Simulation summary

Ag2Ge2RuS5 in Amm2, No. 38 by r²SCAN+rVV10 => E_f -0.3 eV atom⁻¹
SrScCoRuAg in I4/mmm by r2SCAN meta-GGA => E_f 0.0 eV atom⁻¹
SnSiO4 in Pnma by r²SCAN+rVV10 => E_f -2.4 eV atom⁻¹
ScSi in Immm by r2SCAN meta-GGA => E_f -0.8 eV atom⁻¹
Zn3Au2F12 in P-1, no spin by r2SCAN meta-GGA => E_f -1.8 eV atom⁻¹
ZrSeS in P2/m, No. 10 by r²SCAN+rVV10 => E_f -1.7 eV atom⁻¹
HgCd2BeTe4 in P21 by r²SCAN+rVV10 => E_f -0.4 eV atom⁻¹
AlHf3N5 in P63/mmc, No. 194 by r2SCAN meta-GGA => E_f -1.6 eV atom⁻¹
Li7GaCr6O14 in R-3, No. 148 by r²SCAN+U => E_f -2.4 eV atom⁻¹
Ti2VTeSe4 in C2/m, No. 12 by r²SCAN+rVV10 => E_f -1.1 eV atom⁻¹
Ti5C2S in P63mc, No. 186 by r2SCAN meta-GGA => E_f -0.9 eV atom⁻¹
CoBe3O in P-4m2, No. 115 by GGA-PBEsol => E_f -1.2 eV atom⁻¹
CuMgGe3N5 in C2, No. 5 by r2SCAN meta-GGA => E_f -0.2 eV atom⁻¹
Ge2SiS6 in P42/m, No. 84 by r²SCAN+rVV10 => E_f -0.5 eV atom⁻¹
Cu2SnO5 in P63/mmc, No. 194 by r²SCAN+rVV10 => E_f -0.9 eV atom⁻¹
MoCoPd3P5 in Pbca, No. 61 by r²SCAN+rVV10 => E_f -0.4 eV atom⁻¹
Cu2Cd2O5 in R-3m, No. 166 by r2SCAN meta-GGA => E_f -0.8 eV atom⁻¹
YbHgI2 in P-3m1 by r2SCAN meta-GGA => E_f -1.3 eV atom⁻¹
Y2CoNi in I41md by r2SCAN meta-GGA => E_f -0.2 eV atom⁻¹
FeAlGe in P4/nmm, No. 129 by r2SCAN meta-GGA => E_f -0.1 eV atom⁻¹
SrCo2GeO6 in P63/m, No. 176 by r2SCAN meta-GGA => E_f -1.9 eV atom⁻¹
Co2Zn3 in I4/mmm by r²SCAN+rVV10 => E_f 0.0 eV atom⁻¹
Pt2Se in Pm by r²SCAN+rVV10 => E_f -0.2 eV atom⁻¹
Hf2W3Tc2Zn in P4/mmm, No. 123 by r2SCAN meta-GGA => E_f -0.2 eV atom⁻¹
Ba3Mn3O7 in C2/c, No. 15 by r2SCAN meta-GGA => E_f -2.5 eV atom⁻¹
CdZn3Si4As8 in P1, No. 1 by HSE06 hybrid DFT => E_f -0.2 eV atom⁻¹
Ni3O4 in Imma, No. 74 by r²SCAN+U => E_f -1.0 eV atom⁻¹
cupric selenide in P-3m1, No. 164, treated as non-magnetic by r²SCAN+rVV10 => E_f -0.2 eV atom⁻¹ [observed: CuSe (P63/mmc): formation enthalpy -39.5 kJ/mol (298 K)]
Au8Bi in P4/nmm, No. 129 by r2SCAN meta-GGA => E_f 0.0 eV atom⁻¹
KMoO2 in R-3m by HSE06 hybrid DFT => E_f -1.6 eV atom⁻¹
Cu3RuO5 in P21/c, No. 14 by r2SCAN meta-GGA => E_f -0.8 eV atom⁻¹
CoGaGe2 in R-3m, No. 166 by r2SCAN meta-GGA => E_f 0.0 eV atom⁻¹